Calculated properties

Crystal	Symmetry	Theory	Shear modulus G [GPa]	Elastic modulus [GPa]
NiRhTeO6	P42nm	r²SCAN+U	96	250
Li₂N₄SiW	#82	r2SCAN	65	159
Nb₂Zr	#227	r²SCAN+D4	25	71
ZnMn2O3	Imm2	r²SCAN+U	30	83
Ni2SbAs	Pmmn	r2SCAN	56	148
Sc₂Se₄Sn	#63	r²SCAN+rVV10	29	74
Hf₂O₈SiTi	#82	r2SCAN	55	152
Br₂CdSe₄SnTi	#156	r²SCAN+rVV10	17	43
IrOs₂Re₄	#63	r2SCAN	245	612
N₃ScTa₂	#194	r2SCAN	224	544
CuBS	R3m	r²SCAN+D4	65	163
C₂NO₂Sc₆	#164	r2SCAN	77	195
Pd5ZnS	P4/mmm	r2SCAN	51	138
Cu₂SiTe₃	#9	r²SCAN+rVV10	29	75
B₂CsO₆Ta	#166	r2SCAN	41	102
Cl₆RbV	#15	r²SCAN+rVV10	10	25
elpasolite-type F₆FeK₂Li	-	r2SCAN	31	78
Ni4TaNb4Sb3O24	P1	r²SCAN+U	89	232
As₄InY₃	#221	r2SCAN	45	113
TaNb9O	P4/mmm	r2SCAN	33	93
Se5S	C2	r²SCAN+rVV10	11	27
Hg₂O₁₆SSm₂W₃	#1	r²SCAN+rVV10	26	69
SrNd2Te4	P2/m	r²SCAN+rVV10	21	51
MgHf2RhPd2Sb3	P3m1	r2SCAN	53	139